Compound, Space group, System, Functional, Result
La3AgIn2Se8, Cmc21, -, DFT (r2SCAN), volume 26.1 Å3/atom
Ag3Au3In intermetallic, "Cm, monoclinic", (001)-oriented surface, DFT (r2SCAN), γ_surf 0.93 J m⁻²
CoNiSi4, I41/amd, -, DFT (r2SCAN), enthalpy of formation -0.43 eV atom⁻¹
NaSrCa2Nb4O12, Pmmn, -, DFT (r2SCAN), optical transmission window width above the lowest-energy plasmon 2.56 eV; hyperbolic bandwidth 0.00 eV; chroma 58; L* 31; a* value 57; b* value 7
BaPt(CN)4 (101) surface, "P4/mcc, tetragonal", -, r2SCAN+rVV10, γ_surf 0.23 J m⁻²
yttrium scandium vanadium boride YSc3V2B12, "P6/mmm, hexagonal", -, DFT (r2SCAN), enthalpy of formation -0.82 eV atom⁻¹
ZnGa2GeN4, I-42m, temperature: 300, "Boltzmann equation in PET-MAD, on a structure that the potential relaxed and DFT didn't", "isotropic average of the lattice thermal conductivity κl at 300 K from MLP-based BTE calculations 90.76 W m-1 K-1; BTE-calculated κ_latt in the direction of easiest heat flow at 300 K (ML interatomic potential) 92.06 W m-1 K-1; κL along the lowest-κ direction at 300 K (MLIP, BTE) 90.11 W m-1 K-1; ratio of maximum to minimum directional lattice thermal conductivity at 300 K from the Boltzmann transport equation with a machine learning interatomic potential 1.02; MLIP-BTE average κ_lat at 300 K with no isotope scattering 101.56 W m-1 K-1; mode-averaged relative phonon linewidth ⟨Γ/ω⟩ (MLFF + BTE, 300 K) 0.39 %"
KNa8V3O3S9, "Cc, monoclinic", -, hybrid DFT (HSE06), computed energy gap 2.94 eV